Simulation summary

Within DFT (PBEsol), monoclinic GeSn2N4 in P21/m, No. 11 (-1% strain applied along the [001] axis) is found to have a CBM effective mass of 0.13 m₀.

orthorhombic BiLi2SbO4 in Pmma, No. 51 was studied in DFT (PBE), where its calculated bandgap equals 0.39 eV.

rhombohedral SnMgAs2 in R3m, No. 160 was studied in DFT (PBEsol), where its V/N equals 27.6 Å3/atom.

tetragonal GaAlCdS4 in I-4, No. 82 (biaxially strained by -2% in the (110) plane) was studied in DFT (PBEsol), where its c-axis length equals 9.955 Å, its volumetric mass density equals 3.699 g/cc, its nearest-neighbor distance averaged over all atoms equals 2.298 Å and its out-of-plane strain normal to (110) equals 1.441 %.

Within r2SCAN meta-GGA, tetragonal Ni9Fe2Mn in P4/mmm, No. 123 (remark: doubtful: it includes the strain energy of another functional's geometry) is found to have a ΔH_f of -0.16 eV/atom.

Ga2SbAs in P-4m2 (+1.5% biaxial strain in the (100) plane) was studied in MACE-MPA-0 (machine-learned potential), where its energy difference ΔE with respect to the unstrained lattice equals 3.959 meV/atom and its mean biaxial stress (tension positive) equals 1.561 GPa.

cubic Sn5Ge3 in P-43m, No. 215 was studied in LDA (VWN), where its electronic density of states near the Fermi level (within about 0.2 eV) equals 0.074 states/eV per atom.

Within DFT (PBE), hexagonal Fe6NbGe6 in P6/mmm, No. 191 (FM ordering) is found to have a net spin moment of 0.92 μ_B/atom.

Within r2SCAN meta-GGA, orthorhombic RuWO4 in Cmmm, No. 65 is found to have a V/N of 10.9 Å3/atom.

tetragonal Ga3In2P5 in I-4m2, No. 119 was studied in DFT (PBEsol), where its CBM effective mass equals 0.07 m₀.

tetragonal In2NAs in P-4m2, No. 115 was studied in HSE06 hybrid DFT, where its calculated bandgap equals 0.00 eV.

Within PBE+U, monoclinic TiFe3K2F12 in C2/m, No. 12 is found to have an a of 12.74 Å, a b-axis length of 7.374 Å, a c-axis length of 7.692 Å and a conventional unit cell angle β of 123.5 deg.